According to HSE06 on r²SCAN geometries, an O atom (bonded to 2 In and 2 Ga; 3.02 Å from the defect) at an O vacancy (charge 0; the missing O was bonded to 1 In and 2 Ga; nearest metals Ga at 1.5 Å, In at 1.7 Å, Ga at 2.5 Å, Zn at 3.3 Å and In at 3.4 Å) in amorphous InGaZnO4 of low density (5.53 g/cm³) (remark: such values missed their lab check; a learned potential made the glass) has a ¹⁷O QCC (C_Q) of -1.59 MHz.